WC run on HfZrS₄, isolated sheet finished: CBM depth below vacuum = 5.38 eV
rev-vdW-DF2 run on trigonal Ag₂PbSnS₅ (#156) finished: N(E) within ~0.2 eV of E_F = 0.596 states/eV per atom